Computed values

When Ba0.5Sr0.5TiO3 (alloy, Pm-3m) is measured, the electronic permittivity is 5.43 (298 K, square of refractive index, film deposited at 25% OMR, refractive index squared) and the refractive index is 2.37 (film, at 600 nm, 298 K). At the DFT (PBEsol) level, BaSrTi2O6 (R3m) shows an ε_∞ (isotropic average) of 6.129, a static refractive index n(0) averaged over directions of 2.476 and a Δn (n_e − n_o) of -0.061.
According to PET-OMat-S (machine-learned potential), rhombohedral BiAu2Ag3 (R32) has a volume of 20 Å3/atom.